compound & space group & case & method & remark & result \\
\hline
alpha-quartz SiO2 & P3221, No. 154 & H_i–F_O, charge +1, spin 1/2, about C1 symmetry, nucleus: H with 1 Si at 1.98 Å and 2 O at 2.25 to 2.27 Å, part of the defect and with the most spin & DD-PBE0 on HSE06 geometries & this charge is never the stable one & isotropic ¹H hyperfine coupling a 1375 MHz; axial ¹H hyperfine coupling b (A∥ = a + 2b) 7.40 MHz; net spin on the atom (in its Voronoi cell) 0.774 electrons \\
CuAl2 & I4/mcm, No. 140 & bromine interstitial migration, ∥ [001] (fastest axis), P_Br2 = 1 bar, hypothetical dilute solid solution with no compound formed & r2SCAN + harmonic transition-state theory & not checked against measurements; the small cell strains the interstitial, raising its energy; the small cell strains the saddle, raising its energy; the whole cell distorts at a saddle, so it may depend much on the cell's size; one saddle of the network is mostly a move of host atoms, with an assumed prefactor; one hop wasn't confirmed by a DFT saddle, so a barrier may be higher & log10 of the permeability in atoms/(m s) (100 °C) -34.7; log10 of the permeability in atoms/(m s) (400 °C) -11.3; log10 of the permeability in atoms/(m s) (800 °C) -0.4 \\